Simulation summary

With DD-r2SCAN, we obtain for Mg on Hf's site next to N on O's site in monoclinic HfO2 [P21/c] (in its lowest form at each charge) (remark: the supercell may bias an open shell's anisotropy; not checked against measurements) a lowest principal value of the elastic dipole (positive if it expands the crystal) (charge 0) of -4.1 eV, a middle principal value of the elastic dipole (positive if it expands the crystal) (charge 0) of 1.2 eV and a highest principal value of the elastic dipole (positive if it expands the crystal) (charge 0) of 6.4 eV. Calculations on the reaction MoO2Cl2 → MoO2Cl* + Cl* at a full inhibitor layer of acetylacetone (enol) (bound by Hacac → C5H7O2* + ½ H2; 3.3 per nm²) on Mo (110), bare (1.54 nm² cell) with r2SCAN+rVV10 (remark: not checked against measurements; an unconfirmed saddle; the adsorbed precursor is ionized, so this holds only at about one per cell) yield an activation barrier (from the adsorbed state) of 1.22 eV. With r2SCAN+rVV10, we obtain for a single chlorine atom adsorbed on the clean α-Al₂O₃(11̄02) surface (coverage 0.82 per nm²) (remark: not checked against measurements) an adsorption energy (negative if bound) of -1.53 eV and an adsorption energy (against half a free Cl2 molecule) of -0.23 eV. Calculations on the band of the C-H stretch of CH3 bonded to N (one mode per cell) at the reacting site after the step Hf(NEtMe)4 → Hf(NEtMe)3* + NEtMe* on bare buckled-dimer Si(100)-p(2×2) surface (1.2 nm² cell) with rev-vdW-DF2 (remark: the product may have lower forms) yield a mean length of the stretching bonds of 1.108 Å. Calculations on wurtzite-type AlN with gallium substituted on 12.5% and lanthanum on 12.5% of the cation sites (stress-free, one quasi-random Al36Ga6La6N48 cell) with r2SCAN+rVV10 yield a volume per cation site of 23.13 Å³, a c/a ratio of 1.605 and a mean internal parameter u of 0.3816. Calculations on an interstitial P atom (Pᵢ) in hexagonal boron nitride with r2SCAN+rVV10 (remark: the spin is unsure; a lower state may be missing) yield a unpaired electrons (charge +3) of 0.0, a unpaired electrons (charge +2) of 1, a unpaired electrons (charge +1) of 2, a unpaired electrons (charge 0) of 1, a unpaired electrons (charge -1) of 0.0 and a unpaired electrons (charge -2) of 1. Calculations on adsorbed NH₂ on the Ru/Si-terminated (110) surface of CsCl-type RuSi (0.97 nm² cell) with r2SCAN+rVV10//rev-vdW-DF2 (remark: not checked against measurements) yield a mean formation energy per adsorbate (14.4 per nm², against NH3(g) and H2(g)) of 0.24 eV. With PBEsol on r2SCAN geometries, we obtain for Na diffusion by exchange with a vacancy in CoSi₂ (cobalt disilicide) [Fm3̄m] (on Si's site, paired with a vacancy of Si) (remark: not checked against measurements; the host rearranges differently round the pair and the lone vacancy) a solute-vacancy binding energy (positive if they attract) of 2.23 eV. Calculations on a Ga atom (bonded to 4 O at 1.84 to 1.92 Å) in InGaZnO₄ in a low-density amorphous state at 5.24 g/cm³ (defect-free, quenched sample 6) with LAK on r2SCAN geometries (remark: such values missed their lab check; a learned potential made the glass) yield a quadrupole coupling C_Q of ⁷¹Ga of 15.5 MHz. With harmonic transition-state theory on RPBE//rev-vdW-DF2, we obtain for CH₃NC(CH₃)(O)NCH₃* → Me-amd* + O* on the Ru(0001) surface (Me-amd: N,N'-dimethylacetamidinate) a log10 of the forward rate constant in s⁻¹ (200 °C) of 9.5, a log10 of the forward rate constant in s⁻¹ (300 °C) of 10.2, a log10 of the forward rate constant in s⁻¹ (400 °C) of 10.7 and a log10 of the backward rate constant in s⁻¹ (300 °C, per site at unit coverages) of -3.3. With r2SCAN+rVV10//rev-vdW-DF2, we obtain for the reaction Al(CH3)(Cp)* → Al(Cp)* + CH3* on Al/Sc-terminated Al3Sc(111) (remark: the same calculation in rev-vdW-DF2 missed its lab check) an activation barrier from the adsorbed reactant of 0.63 eV. With r2SCAN-D4/SMD//B3LYP-D4 with no outer waters, we obtain for the reaction [Hf(OH)₄(H₂O)₂] + CH₂O₂ ⇌ [Hf(CHO₂)(OH)₃(H₂O)₂] + H₂O in aqueous solution (ligand, in any protonation state: formate) (remark: not checked against measurements, and ωB97M-V/SMD's mean absolute error on binding constants is 8.1 log units) a log10 of the equilibrium constant at 25 °C of 6.6.